DFT results

At the PET-OMat-S (machine-learned potential) level, half-Heusler TaFeSb (F-43m) (remark: without LO-TO splitting) shows an ω$_{max}$(Γ) of 259 cm⁻¹.